formula & space group & functional & remark & β of the conventional cell [°] \\
\hline
R-niobium(V) oxide & - & PBE & - & 90.67 \\
ordered Mo0.375W0.625N & C2/m & PBE & - & 90.02 \\
LaLuS3 (lanthanum lutetium sulfide) & P21/m & PBE & doubtful & 95.33 \\
lanthanum metaborate (LaB3O6) & C2 & PBE & doubtful & 110.4 \\